{"compound": "AlNiIrRh", "space_group": "R3m, #160", "method": "DFT (PBE)", "theoretical density [g cm⁻³]": 11.67, "mean nearest-neighbor separation [Å]": 2.482, "cell parameter a [Å]": 4.282, "lattice constant c [Å]": 20.48, "average distance from the Rh site to its first coordination shell [Å]": 2.761}
{"compound": "AgTa", "space_group": "Cmmm, #65", "method": "DFT (r2SCAN)", "theoretical density [g cm⁻³]": 13.69, "mean nearest-neighbor separation [Å]": 2.740, "cell parameter a [Å]": 3.184, "lattice constant b [Å]": 4.460, "lattice constant c [Å]": 4.934, "avg. NN distance at the Ta site (14 neighbors) [Å]": 3.027}
{"compound": "Al3As2Sb", "space_group": "Cm, #8", "method": "DFT (r2SCAN)", "theoretical density [g cm⁻³]": 3.912, "mean nearest-neighbor separation [Å]": 2.494, "cell parameter a [Å]": 13.68, "lattice constant b [Å]": 4.135, "lattice constant c [Å]": 11.68, "∠(a, c) of the conventional cell [°]": 115.1}
{"compound": "Ga3AlP4", "space_group": "P-4m2", "method": "DFT (PBE)", "theoretical density [g cm⁻³]": 3.583, "mean nearest-neighbor separation [Å]": 2.382, "cell parameter a [Å]": 3.896, "lattice constant c [Å]": 10.99, "avg. NN distance at the P site (4 neighbors) [Å]": 2.384}
{"compound": "NbFeLiO4", "space_group": "Imma, #74", "system": "(110)-layered antiferromagnetic order", "method": "DFT (PBE)", "theoretical density [g cm⁻³]": 4.502, "mean nearest-neighbor separation [Å]": 2.024}
{"compound": "cubic barium titanate", "system": "+2% uniaxial strain parallel to [001]", "method": "DFT (LDA)", "theoretical density [g cm⁻³]": 6.212, "mean nearest-neighbor separation [Å]": 2.139, "smallest first-neighbour distance of barium [Å]": 2.781, "longest Ba bond length in the first coordination shell [Å]": 2.816, "average transverse strain [%]": -0.491, "experimental value": "unstrained BaTiO3 (cubic, Pm-3m): density 6.02 g/cm³"}
{"compound": "SnPb4S5", "space_group": "I4/mmm, #139", "method": "DFT (PBEsol)", "theoretical density [g cm⁻³]": 7.278, "mean nearest-neighbor separation [Å]": 2.907, "cell parameter a [Å]": 4.150, "lattice constant c [Å]": 29.35, "avg. NN distance at the S site (6 neighbors) [Å]": 2.935}
{"compound": "Bi2SnTe4", "space_group": "R-3m, #166", "method": "rev-vdW-DF2", "theoretical density [g cm⁻³]": 7.285, "mean nearest-neighbor separation [Å]": 3.124, "cell parameter a [Å]": 4.444, "lattice constant c [Å]": 41.85, "avg. NN distance at the Bi site (6 neighbors) [Å]": 3.185, "experimental value": "density 7.49 g/cm³ (trigonal, calculated from lattice parameters), a = 4.404 Å (trigonal)"}